First-principles data

| Compound | Space group | Theory | Bulk modulus B [GPa] |
|---|---|---|---|
| Al22GdO34 | P-1, No. 2 | DFT-r2SCAN | 167 |
| Mo2S3 | P21/m | DFT-r2SCAN | 105 |
| HgCd4S5 | I-4m2 | DFT-r2SCAN | 60 |
| MoScSi | P-62m, No. 189 | DFT-r2SCAN | 147 |